Computed values

When CuAlTi₂O₆ [R3, no. 146] (-2.25% biaxial strain in the (0001) plane, other dimensions held) is calculated with r²SCAN (remark: doubtful), the static dielectric constant is 23.4.
When ordered Sn₀.₅Si₀.₅C [P3m1, no. 156] is calculated with PBEsol, the static dielectric constant is 12.0.